Computed values

| Crystal | Space group | System | Theory | Principal ¹³C hyperfine coupling constant of smallest magnitude [MHz] | Intermediate-magnitude principal value of the ¹³C hyperfine tensor [MHz] | Principal ¹³C hyperfine coupling constant of largest magnitude [MHz] | Core-polarization correction to the ¹³C Fermi-contact hyperfine coupling [MHz] |
|---|---|---|---|---|---|---|---|
| C | Fd-3m | Rh on C's site, charge 0, spin 1/2, about C3v symmetry, nucleus: C with 4 C at 1.48 to 1.55 Å, 4.34 Å from the atom with the most spin, mean of 3 alike | HSE06 | 9.35 | 9.67 | 14.2 | -0.89 |